Simulation summary

| compound | symmetry | system | functional | remark | Seebeck coefficient S at T = 300 K and doping concentration 1e+18 cm⁻³ [μV/K] | Seebeck coefficient S at T = 300 K and doping concentration 1e+19 cm⁻³ [μV/K] | Seebeck coefficient S at T = 300 K and doping concentration 1e+20 cm⁻³ [μV/K] | Seebeck coefficient S at T = 300 K and doping concentration 1e+21 cm⁻³ [μV/K] |
|---|---|---|---|---|---|---|---|---|
| Ba$_{4}$P$_{2}$O | Cmce | CB electrons | HSE06 with spin–orbit coupling | - | -416 | -224 | -73 | -27 |
| Sr$_{2}$Sb$_{2}$O$_{2}$Te$_{3}$ | C2/m | CB electrons | r2SCAN with spin–orbit coupling | The undoped crystal's own electrons and holes change the coefficient by 10 μV/K or more up to 10¹⁹ per cm³ at 600 K and up to 10²⁰ at 900 K, and the second set's often at heavier doping and lower temperature too. Those values hang on the gap, and on giving electrons and holes the same relaxation time. r2SCAN usually makes a gap too narrow. HSE06 gives these bands a gap of 0.53 eV | -526 | -330 | -145 | -53 |
| WTe$_{2}$ | Pmn2$_{1}$ | valence-band holes | r2SCAN with spin–orbit coupling | The undoped crystal's own electrons and holes change the coefficient by 10 μV/K or more up to 10²⁰ per cm³ at 300 K, up to 10²¹ at 600 K and up to 10²¹ at 900 K, and the second set's often at heavier doping and lower temperature too. Those values, of which some even have their sign reversed, hang on the overlap, and on giving electrons and holes the same relaxation time. r2SCAN can close a real gap. HSE06 gives these bands no gap | -18 | -15 | 14 | 77 |
| SrSn3Se4 | Pm | electrons | r2SCAN with spin–orbit coupling | The undoped crystal's own electrons and holes change the coefficient by 10 μV/K or more up to 10¹⁸ per cm³ at 900 K, and the second set's often at heavier doping and lower temperature too. Those values hang on the gap, and on giving electrons and holes the same relaxation time. r2SCAN usually makes a gap too narrow. HSE06 gives these bands a gap of 0.83 eV | -423 | -250 | -112 | -30 |